{"formula": "CrSb2F", "sg": "I4/mmm, no. 139", "xc": "r2SCAN", "field gradient Vzz (Cr) [×10²¹ V/m²]": -2.45, "field gradient's asymmetry (Cr)": 0.00, "quadrupole coupling size (Cr) [MHz]": 8.87, "highest NQR line (Cr) [MHz]": 4.44, "field gradient Vzz (Sb) [×10²¹ V/m²]": -6.65, "field gradient's asymmetry (Sb)": 0.00}